PBEsol predicts that a neutral molybdenum antisite on the tantalum site (next to 8 W) in triclinic Ta$_{3}$W$_{3}$Mo$_{2}$ in P-1 (32-atom cell, from the pure elements) has a ΔE$_{f}$ of 0.2 eV.
vdW-DF-cx gives rhombohedral Ta$_{3}$TiVC$_{5}$ in R3m a DOS within ~0.4 eV of E$_{F}$ of 0.356 states/eV per atom.
r2SCAN+rVV10 predicts that the (110) surface of Sc2FePt in P4/mmm (11.2 Å film) has a calculated bandgap energy of 0.0 eV.
r²SCAN gives Pu2AsP in P4/mmm a net magnetic moment μ of 2.5 μB/atom.
HSE06 predicts that silicon substituting for sulfur (site 4 of 5) in monoclinic zinc sulfide in Cm (1 in 20) has a calculated electronic gap between occupied and empty levels of 0.000 eV.
PBEsol predicts that manganese substituting for iridium in monoclinic Ti$_{2}$IrSi$_{2}$ in C2/m (1 in 6) has a substitutional energy of 0.8 eV.
HSE06 predicts that hexagonal SrPtGa in P-6m2 has a DOS within ~0.4 eV of E$_{F}$ of 0.503 states/eV per atom.
r2SCAN+rVV10 predicts that Si substituting for Sb in Rh4Zn3Sb in I4/mmm (1 in 4) has a DOS within ~0.4 eV of E$_{F}$ of 0.246 states/eV per atom.
HISS predicts that hexagonal Ru$_{3}$Ga in P6$_{3}$/mmc (remark: doubtful: the average over energy may be far from the value at the Fermi level itself, and can even change the other way) has a DOS within ~0.4 eV of E$_{F}$ of 0.841 states/eV per atom.
r2SCAN+D3(BJ) gives monoclinic TiPt$_{3}$S$_{3}$Te$_{5}$ in Cm an E$_{form}$ of -0.6 eV atom⁻¹.
PBEsol gives rhombohedral PdNi$_{2}$Sn$_{4}$ in R-3m an incompressibility of 113 GPa.
HSE06 predicts that a neutral Se-on-Ag antisite in a sheet of AgSeO3 (20-atom cell, from the pure elements) (remark: doubtful: it includes the strain energy of another functional's geometry) has a ΔE$_{f}$ of -3.1 eV.
LDA gives monoclinic BiInTe$_{3}$ in Cm a calculated bandgap energy of 0.0 eV.
MS1 gives trigonal La$_{6}$AuAg$_{2}$ in P-3m1 a calculated bandgap energy of 0.0 eV.
MACE-MPA-0 (machine-learned potential) gives zinc substituting for aluminum in C11b Cr$_{2}$Al (1 in 9) a substitutional energy of 0.8 eV.
HSE06 gives a neutral fluorine interstitial in tetragonal sodium hexafluorostannate in P4$_{2}$/mnm (36-atom cell) a calculated electronic gap between occupied and empty levels of 4.246 eV, a total magnetic moment per cell of 1 μ_B and a maximum atom-resolved spin moment of 0.673 μ_B.
r²SCAN predicts that calcium substituting for scandium (site 1 of 3) in tetragonal ScAlN$_{2}$ in P4mm (1 in 12) has a calculated width of the largest electronic gap close to E$_{F}$ of 0.549 eV and a calculated electronic gap between occupied and empty levels of 0.000 eV.
PBEsol gives the (11-20) surface of CuGePSe in R3m (13.4 Å film) a γ$_{surf}$ of 0.6 J/m2.
PBEsol gives tetragonal Zn$_{2}$SiSe$_{4}$ in I-42d an average volume per atom of 23 Å^3/atom.
r²SCAN gives orthorhombic Ni$_{5}$Si in Cmmm (remark: doubtful) an E$_{form}$ of -0.3 eV atom⁻¹.
r²SCAN gives aluminum substituting for iron in tetragonal CaMnFeSi$_{2}$ in I-4m2 (1 in 5) a substitutional energy of -0.2 eV.
r²SCAN predicts that the (100) facet of tetragonal YCu$_{4}$As$_{2}$ in P4$_{2}$/mnm (11.0 Å film) has a mean NN distance of 2.501 Å, a vertical distance between the film's topmost and bottommost nuclei of 10.47 Å and a minimum atomic pair distance r$_{min}$ of 2.389 Å.
GW (G0W0@r2SCAN) gives sulfur substituting for bromine (3-fold site) in monoclinic Cs$_{3}$Li$_{2}$Br$_{5}$ in Cm (1 in 15) a calculated electronic gap between occupied and empty levels of 3.080 eV.
LDA gives a freestanding sheet of Sn$_{2}$GeS$_{2}$Se$_{4}$ a CBM depth below vacuum of 5.8 eV.
MACE-MPA-0 (machine-learned potential) gives silicon substituting for bismuth in tetragonal Ca$_{4}$BiTe$_{2}$I in I4/mmm (1 in 4) a substitutional energy of 1.4 eV.
r2SCAN+D3(BJ)-ATM predicts that a neutral germanium antisite on the titanium site (11-fold site) in tetragonal Ti$_{5}$Ge$_{2}$Sb in I4/mcm (32-atom cell) has a DOS within ~0.4 eV of E$_{F}$ of 0.848 states/eV per atom.
LDA gives Pb substituting for Ga (site 2 of 3) in GaAlO3 in Cm (1 in 9) (remark: doubtful: it includes the strain energy of another functional's geometry) a substitutional energy of 3.4 eV.
r2SCAN+SOC gives the (11-20) facet of rhombohedral Au$_{2}$SnSb in R-3m (4.1 Å film) a vacuum work function of 4.3 eV.
r²SCAN predicts that the (001) facet of pyroxene-type iron metagermanate (10.0 Å film) has an ionisation energy of 4.6 eV.
vdW-DF3-opt1 gives the (100) facet of tetragonal TiNiSi$_{2}$ in P4/nmm (10.7 Å film) a DOS within ~0.2 eV of E$_{F}$ of 0.724 states/eV per atom.
HSE06 gives Ba2VS4 in P21/m a net magnetic moment μ of 0.1 μB/atom.
PBEsol predicts that a neutral vacant aluminum site (4-fold site) in monoclinic MgInAlO$_{4}$ in Cm (28-atom cell, from the pure elements) has a ΔE$_{f}$ of 10.8 eV.